DFT results

crystal & case & theory & remark & result \\
\hline
Ru(0001) under a methylated silica monolayer that faces it with 2 metal-bound oxygens and 2 hydroxyl groups per Si8O12 cell & a stand-in for low-k material & r2SCAN & not checked against measurements; an idealized interface & energy gained as the hydroxylated monolayer bonds to the metal and releases H2 (positive if favorable) 0.281 J/m² \\
gaseous AlO(OH)⁻ & doublet, anion of: hydroxooxoaluminium & ωB97X-D3(BJ) & - & Hirshfeld charge on the Al atom 0.10 e; Hirshfeld charge on the lone O on the central Al -0.74 e; Hirshfeld charge on the hydroxo ligand -0.36 e; Hirshfeld spin population on the Al atom 0.79; Hirshfeld spin population on the lone O on the central Al 0.14; Hirshfeld spin population on the hydroxo ligand 0.07 \\